First-principles data

Q: What does the bands' velocities (r2SCAN, with PBEsol's spin-orbit correction) give for HfSi2 [No. 70] (spin-orbit: if heavy)?
A: The r2SCAN plasma energy including any spin-orbit correction is 5.83 eV.

Task: estimate the the bands' velocities (r2SCAN, with PBEsol's spin-orbit correction) result for Ti3PbN [No. 63].
Answer: r2SCAN plasma energy including any spin-orbit correction 2.85 eV

Task: estimate the the bands' velocities (r2SCAN, with PBEsol's spin-orbit correction) result for ZrTa4N [No. 139] (spin-orbit: if heavy).
Answer: r2SCAN plasma energy including any spin-orbit correction 5.16 eV

Q: What does the bands' velocities (r2SCAN, with PBEsol's spin-orbit correction) give for TaMoN [No. 129]?
A: The r2SCAN plasma energy including any spin-orbit correction is 5.39 eV.

Task: estimate the the bands' velocities (r2SCAN, with PBEsol's spin-orbit correction) result for VW7 [R-3m].
Answer: r2SCAN plasma energy including any spin-orbit correction 5.88 eV

Task: estimate the the bands' velocities (r2SCAN, with PBEsol's spin-orbit correction) result for Hf3C2N [P-3m1] (spin-orbit: if heavy).
Answer: r2SCAN plasma energy including any spin-orbit correction 5.45 eV

Task: estimate the the bands' velocities (r2SCAN, with PBEsol's spin-orbit correction) result for Hf2InC MAX phase [P63/mmc].
Answer: r2SCAN plasma energy including any spin-orbit correction 4.11 eV

Q: What does the bands' velocities (r2SCAN, with PBEsol's spin-orbit correction) give for Hf3SiN2 [P63/mmc] (spin-orbit: if heavy)?
A: The r2SCAN plasma energy including any spin-orbit correction is 4.26 eV.

Task: estimate the the bands' velocities (r2SCAN, with PBEsol's spin-orbit correction) result for Zr2GeTe [P63/mmc] (spin-orbit: if heavy).
Answer: r2SCAN plasma energy including any spin-orbit correction 2.37 eV

Task: estimate the the bands' velocities (r2SCAN, with PBEsol's spin-orbit correction) result for YHf2N3 [No. 164].
Answer: r2SCAN plasma energy including any spin-orbit correction 6.80 eV

Q: What does the bands' velocities (r2SCAN, with PBEsol's spin-orbit correction) give for Hf6NiTe2 [P-62m]?
A: The r2SCAN plasma energy including any spin-orbit correction is 2.95 eV.

Q: What does the bands' velocities (r2SCAN, with PBEsol's spin-orbit correction) give for YPt2In [No. 194]?
A: The r2SCAN plasma energy including any spin-orbit correction is 4.42 eV.